Computed values

The (101) surface of TaNb4Ga3 (I4/mcm) (4.5 Å film) was studied in hybrid DFT (HSE06), where its theoretical bandgap energy equals 0.00 eV.
Within HISS, Ru5V4Sc (P4/mmm) is found to have a theoretical bandgap energy of 0.00 eV.
a (100)-oriented Ga2Ti2Hf surface (P4/mbm) (film 3.6 angstroms in thickness) was studied in PBEsol+DMFT, where its theoretical bandgap energy equals 0.00 eV.
Within DFT-PBEsol, the (010) surface of Mo2Co3Si4 (Imm2) (5.8 Å film) is found to have a theoretical bandgap energy of 0.00 eV.
Within hybrid DFT (HSE06), the (100) surface of Rb2NiBr5 (I4mm) (18.6 Å film) is found to have a theoretical bandgap energy of 1.04 eV.
In the lab, bulk SnAg2Se3 (phase not stated) shows a band gap of 0.81 eV (293 K, photoelectric measurements). Within DFT (r2SCAN), a (010)-oriented SnAg2Se3 surface (Imm2) (film 18.9 angstroms in thickness) is found to have a theoretical bandgap energy of 0.00 eV.
Within DFT-PBEsol, a (101)-oriented TiZr2O6 surface (P4_2/mnm) (film 8.5 angstroms in thickness) is found to have a theoretical bandgap energy of 3.65 eV.
Pd2TmSi2 (I4/mmm) was studied in hybrid DFT (HSE06), where its theoretical bandgap energy equals 0.00 eV.
a (001)-oriented orthorhombic calcium zirconium trioxide surface (film 8.3 angstroms in thickness) was studied in r2SCAN+rVV10, where its theoretical bandgap energy equals 4.21 eV.
Within mBEEF, a (110)-oriented SnTaTi2 surface (P4/mmm) (film 9.6 angstroms in thickness) is found to have a theoretical bandgap energy of 0.00 eV.
a (001)-oriented Zn6Zr5Y surface (Immm) (film 14.1 angstroms in thickness) was studied in WC, where its theoretical bandgap energy equals 0.00 eV.
a (100)-oriented Ru2LaSiAs surface (I4mm) (film 10.5 angstroms in thickness) was studied in PBEsol+DMFT, where its theoretical bandgap energy equals 0.00 eV.
Within DFT (r2SCAN), ZnSn2O3 (Pmmn) is found to have a theoretical bandgap energy of 1.14 eV.
Within hybrid DFT (HSE06), a (110)-oriented Cu4Ni4Pd surface (I4/mmm) (film 10.7 angstroms in thickness) is found to have a theoretical bandgap energy of 0.00 eV.
Within hybrid DFT (HSE06), a (100)-oriented SnZn2SiAs4 surface (I-42m) (film 8.5 angstroms in thickness) is found to have a theoretical bandgap energy of 0.66 eV.
Within HSEsol, Pd3Ti (I4/mmm) is found to have a theoretical bandgap energy of 0.00 eV.
A (010) slab of FeSr2BaO5 (thickness ≈ 12 Å, indices referred to the ordered cell, Se substituted for the outermost O) was studied in vdW-DF-cx, where its theoretical bandgap energy equals 0.00 eV.
Within BEEF-vdW, Sc2Al3Ge2 (C2/m) is found to have a theoretical bandgap energy of 0.00 eV.
The (100) surface of In5N2P2Sb (I-4m2) (5.9 Å film) was studied in DFT (LDA), where its theoretical bandgap energy equals 0.00 eV.
Mg4Pd6SnPb (C2/m) was studied in r2SCAN+rVV10+SOC, where its theoretical bandgap energy equals 0.00 eV.
Within hybrid DFT (HSE06), SnPb5S6 (P2/m) is found to have a theoretical bandgap energy of 0.48 eV.
Within hybrid DFT (HSE06), the (11-20) surface of HfZrB4 (P6/mmm) (7.9 Å film) is found to have a theoretical bandgap energy of 0.00 eV.
Sn6Se2S3 (C2) was studied in DFT-PBEsol, where its theoretical bandgap energy equals 0.00 eV.
Within HISS, InRh2V2 (I4/mmm) is found to have a theoretical bandgap energy of 0.00 eV.